Compound; Space group; System; Theory; Remark; Result
hafnium triselenide; #60; -; rev-vdW-DF2; -; net magnetization 0.0 μB/atom
Nb3Fe3Si2; R-3m; -; r2SCAN meta-GGA; -; formation energy from the elements -0.3 eV per atom
ReMoO6; #225; (100) surface; r2SCAN meta-GGA; -; r2SCAN molecular adsorption energy of H2 -0.10 eV
CuBiO2; #15; -; r2SCAN meta-GGA; -; "mass density 7.01 g/cm³; ΔE vs. competing phases 113 meV/atom; E_coh 3.87 eV per atom"
zirconium(IV) nitride; #139; -; r2SCAN meta-GGA; -; net magnetization 0.0 μB/atom
Al2LaN3; #36; neutral V_N; the RPA on a vacancy (on r²SCAN's orbitals, as a correction to PBEsol); -; RPA-corrected nitrogen vacancy formation energy 4.13 eV
SnSr4Si3N8; #1; -; r2SCAN meta-GGA; -; calculated min. direct gap 2.61 eV
In2B3N3Se3; #3; -; DD-r²SCANH with spin-orbit coupling; -; calculated bandgap 3.4 eV
Bi2B3Br3; P1; (100) surface; r²SCAN+rVV10; perhaps lowered by a distortion; surface energy γ 0.2 J m-2
Ga3Ba8; #12; (111) surface; r²SCAN+rVV10; -; workfunction 2.4 eV
wurtzite aluminum nitride; #186; -; HSEsol; -; net magnetization 0.0 μB/atom
VBa2RbO5; #140; O_i; r2SCAN meta-GGA; -; "interstitial oxygen binding energy 0.62 eV; volume change on inserting one O atom 50.1 Å³; Δμ_tot of the cell upon incorporation of a single O atom 0.00 μ_B"